{"formula": "amorphous InGaZnO4", "case": "O atom (bonded to 1 In, 1 Ga and 1 Zn; to 2 In and 1 Ga without the defect; 2.49 Å from the defect) at interstitial H (charge -1; as H on metal; nearest metals In at 1.8 Å, In at 1.8 Å, Ga at 2.7 Å, Ga at 3.1 Å and In at 3.2 Å)", "xc": "HSE06 on r2SCAN geometries", "remark": "such values missed their lab check; a learned potential made the glass; usually not the lowest form at this charge", "¹⁷O quadrupole coupling constant (C_Q) [MHz]": 4.59}
{"formula": "gaseous VCl3(NCO)", "xc": "PBE0-D3(BJ)", "V-Cl bond length (central atom to ligand) [Å]": 2.130, "V-N bond length (central atom to ligand) [Å]": 1.810, "intrinsic atomic orbital partial charge on the central vanadium [e]": 1.25, "Bader charge of the central V atom [e]": 1.95}
{"formula": "2H-WSe2", "sg": "P63/mmc", "case": "Be on W's site", "xc": "hybrid DFT (HSE06)", "highest stable charge state [e]": 0.00}
{"formula": "4H-carborundum", "case": "Tc substitutional on Si, on the hexagonal site of Si, net spin 1 μB at charge 0 and 0 μB at charge -1", "xc": "DFT (r2SCAN)", "remark": "such values missed their lab check", "lattice relaxation energy in charge state 0, starting from the relaxed structure of charge state -1 [eV]": 0.22, "mean number of phonons emitted (Huang–Rhys factor) on relaxing in charge state 0 from the charge -1 geometry": 3.2, "1D effective phonon energy ħΩ, charge 0, 0/-1 CCD [meV]": 52, "lattice relaxation energy in charge state -1, starting from the relaxed structure of charge state 0 [eV]": 0.21, "mean number of phonons emitted (Huang–Rhys factor) on relaxing in charge state -1 from the charge 0 geometry": 3.1, "1D effective phonon energy ħΩ, charge -1, 0/-1 CCD [meV]": 51}
{"formula": "SiH(OSiH3)2–OSiH3 + H3PO4 reaction in water (Si–O cleavage, cluster model of hydrogen silsesquioxane)", "case": "3 further explicit waters, etchant at 1 mol/L, associative path", "xc": "ωB97M-V/SMD//B3LYP-D4", "remark": "this method missed its lab check", "ΔG‡(25 °C, largest rise from reactants or any earlier minimum) [kJ/mol]": 76.9, "lg(k/s⁻¹) per bond from Eyring theory at 25 °C and c(etchant) = 1 mol/L": -0.7, "per-bond log_10(k_TST/L mol⁻¹ s⁻¹) at 25 °C in the dilute limit": -0.7}
{"formula": "gas-phase dissociation Hf(NH2)(NMe2)2⁻ → Hf(NH2)(NMe2) + NMe2⁻", "xc": "ωB97M-V//ωB97X-D3(BJ)", "remark": "not checked against measurements", "E_diss at 0 K [eV]": 3.39}
{"formula": "gaseous Se(OH)⁺", "case": "triplet, cation of: hydroxoselenium", "xc": "ωB97M-V//ωB97X-D3(BJ)", "remark": "the singlet is spin-contaminated, so the true gap is probably about twice this", "singlet–triplet electronic energy gap (ES − ET) [eV]": 0.29}
{"formula": "clean Si(001)-(2×1) surface", "case": "band of the bend of GeH bonded to three Si (2 modes per cell) at the reacting site after the step AsH3(g) → AsH2* + H* (at the two atoms of one dimer (bare Si and bare Ge)), 2.4 nm² cell", "xc": "DFT (PBEsol)", "remark": "the product may have lower forms", "mean harmonic wavenumber weighted by IR intensity [cm-1]": 543}
{"formula": "NbF5* + SiH3* -> NbF4* + SiH3F* on Si-terminated NbSi2 (10-12)", "xc": "optB88-vdW//rev-vdW-DF2", "remark": "this method puts whole depositions too far uphill", "ΔE of reaction with adsorbates at infinite separation [eV]": -0.53}
{"formula": "clean (0001) facet of Ru", "case": "reaction AlMe2(OiPr) → AlMe(OiPr)* + Me* (AlMe2(OiPr) = isopropoxodimethylaluminium) at a full inhibitor layer of bis(dimethylamino)dimethylsilane (bound by SiMe2(NMe2)2 → SiC6H17N2* + ½ H2; 1.9 per nm²), 1.57 nm² cell", "xc": "r2SCAN+rVV10", "remark": "not checked against measurements; from a constrained structure, not a true saddle; the inhibitors move aside, over an unknown barrier; the top may be a constrained point on the way into the layer", "saddle-point energy relative to the isolated reactants [eV]": -0.59}
{"formula": "F-terminated amorphous Al2O3 (7.2 F nm⁻²)", "case": "MoF6 adsorbed, 1.11 nm² cell, gas at 10 Pa", "xc": "transition-state theory on rev-vdW-DF2//r2SCAN+rVV10", "remark": "not checked against measurements; a lower, reacted state exists; includes a rearrangement of the surface; one patch of a glass that a learned potential made; the slab has a lower form", "log10(equilibrium coverage) of the molecularly adsorbed species at 250 °C, as a fraction of sites and with reactions neglected": 0.0}
{"formula": "indium monophosphide", "case": "O substitutional on P, neutral, 1 unpaired electron", "xc": "hybrid DFT (HSE06)", "d(O–In) for the 4 closest In atoms [Å]": 2.32, "longitudinal force constant ΦL(O–In) for the 4 In atoms nearest to O [eV/Å²]": 1.9}
{"formula": "amorphous Ga-Zn-O with Ga:Zn = 5:1", "case": "O atom (bonded to 2 Ga and 1 Zn; 3.90 Å from the defect) at an O vacancy holding one H (charge +1; as H on metal; the missing O was bonded to 3 Ga; nearest metals Ga at 1.8 Å, Ga at 2.2 Å, Ga at 2.4 Å, Ga at 3.3 Å and Ga at 3.5 Å)", "xc": "DFT (r2SCAN)", "remark": "not checked against measurements; a learned potential made the glass; without the cell's charged background, about 0.2 eV higher per unit of positive charge; with the core hole its sign may differ", "initial-state O 1s core-level shift (CLS) from the mean O binding energy in the defect-free film [eV]": 0.14, "change in the atom's initial-state O 1s binding energy on introducing the defect [eV]": -0.02}
{"formula": "molybdenite (moly disulfide)", "sg": "P6_3/mmc", "case": "B substitutional on Mo, in the growth that favours it most, with chemical potentials relative to the elements of -0.75 eV for B and -2.38 eV for Mo", "xc": "r2SCAN+rVV10 with HSE06 band edges", "remark": "an unsure finite-size correction; not checked against measurements", "formation energy (charge -3, Fermi level at VBM) [eV]": 6.89}
{"formula": "an O vacancy near the interface of SiO2 on Si0.75Ge0.25(001) strained to Si", "case": "3.0 Å into the amorphous SiO2 from interface 2, at a site bonded to 2 Si", "xc": "hybrid DFT (HSE06)", "remark": "one site in one model; shallow levels aren't counted", "equilibrium defect charge state across the full band gap of Si0.75Ge0.25 [e]": 0.00}
{"formula": "tungsten silicide", "sg": "I4/mmm", "case": "Co dissolved, rich limits set by the pure elements or spontaneous vacancies, ignoring other compounds", "xc": "PBEsol on r2SCAN geometries", "remark": "the same calculation in r2SCAN missed its lab check; may not be converged with the cell's size; the lone guest isn't fully relaxed; this route is in doubt", "activation energy for W-vacancy-mediated diffusion at equilibrium under W-rich conditions, referenced to the most stable site [eV]": 9.53, "equilibrium activation energy for diffusion by the Si vacancy mechanism, relative to its most stable site (W-rich limit) [eV]": 2.09, "equilibrium activation energy for diffusion by the W vacancy mechanism, relative to its most stable site (Si-rich limit) [eV]": 8.06, "activation energy for Si-vacancy-mediated diffusion at equilibrium under Si-rich conditions, referenced to the most stable site [eV]": 4.64}
{"formula": "gas-phase reaction YF3 + NH3 → YF2(NH2) + HF", "xc": "ωB97M-V//PBE0-D3(BJ)", "remark": "not checked against measurements", "ΔH_rxn at 298 K [kJ/mol]": 127.0, "Gibbs free energy change of the reaction at 298 K and 1 bar [kJ/mol]": 127, "Gibbs free energy change of the reaction at 500 K and 1 bar [kJ/mol]": 126, "Gibbs free energy change of the reaction at 700 K and 1 bar [kJ/mol]": 124}
{"formula": "amorphous In-Zn-O with In:Zn = 1:5", "case": "Zn atom (bonded to 4 O; 2.53 Å from the defect) at interstitial H (charge +1; as a hydroxyl; nearest metals Zn at 2.4 Å, Zn at 2.5 Å, Zn at 2.5 Å, Zn at 2.6 Å and Zn at 2.7 Å)", "xc": "DFT (r2SCAN)", "remark": "not checked against measurements; a learned potential made the glass; includes a lasting rearrangement of the glass; without the cell's charged background, about 0.2 eV higher per unit of positive charge; with the core hole its sign may differ", "initial-state Zn 1s core-level shift (CLS) from the mean Zn binding energy in the defect-free film [eV]": 0.11, "change in the atom's initial-state Zn 1s binding energy on introducing the defect [eV]": 0.19}
{"formula": "net deposition reaction Ti(C6H6)2 (g) + 4 SiHCl3 (g) -> TiSi2 (s) + 2 C6H6 (g) + 2 SiCl4 (g) + 4 HCl (g)", "xc": "RPBE//rev-vdW-DF2", "remark": "this method missed its lab check, putting depositions too far uphill", "reaction energy without zero-point or thermal corrections [eV]": 1.05, "reaction Gibbs energy at 200 °C with all gaseous species at partial pressures of 1 bar [eV]": -0.66, "reaction Gibbs energy at 300 °C with all gaseous species at partial pressures of 1 bar [eV]": -1.01, "reaction Gibbs energy at 400 °C with all gaseous species at partial pressures of 1 bar [eV]": -1.35}
{"formula": "scandium trialuminide", "sg": "Pm-3m", "case": "Cr replacing Al at the coherent twin interface with (111) twin plane", "xc": "DFT (r2SCAN)", "Bader charge on Cr at the site closest to the fault plane [e]": -0.21, "d_min(Cr–X) at the site nearest the fault plane, X = any neighboring atom [Å]": 2.776, "QTAIM charge of Cr at a site remote from the fault [e]": -0.16, "shortest interatomic distance to Cr at a site far from the fault [Å]": 2.84, "relaxation volume far from the fault [Å3]": 2.2}
{"formula": "ZrO2 in the tetragonal P42/nmc phase with 6.25% lanthanum and 6.25% niobium substitution on the cation sublattice", "case": "clamped to the polar phase's (001) plane at 0% biaxial strain, in its own lowest orientation, one quasi-random Zr28La2Nb2O64 cell", "xc": "HSE06 on r2SCAN+rVV10 geometries", "remark": "not checked against measurements", "computed energy band gap (counting any defect levels) [eV]": 4.83}
{"formula": "hydrolytic cleavage of the Si-Si bond of Si(OH)F2-SiH3 in liquid water (cluster model for Si)", "case": "3 further explicit waters, in pure water, associative path", "xc": "LC-ωPBE-D3(BJ)/SMD//B3LYP-D4", "remark": "this method missed its lab check", "ΔG‡(25 °C, largest rise from reactants or any earlier minimum) [kJ/mol]": 109.0, "decadic logarithm of the Eyring–Polanyi rate per bond in s⁻¹ at 25 °C in neat water": -6.3}
{"formula": "extra Mo atom in OSG (SiCOH) in which one quarter of the bridges are CH2", "case": "charge +2, mean over cells' lowest sites", "xc": "DFT (r2SCAN)", "remark": "this method missed its lab check; the glass is a bond-switching model", "distance from Mo to its nearest neighbor [Å]": 2.15}
{"formula": "GaAl7N8", "sg": "Cm", "case": "Sb substitutional on Ga, an ordered alloy", "xc": "r2SCAN with HSE06 band edges", "remark": "the host's gap may be too narrow", "ε(0/−) − Ev [eV]": 4.73, "Ec − ε(0/−) [eV]": 0.50}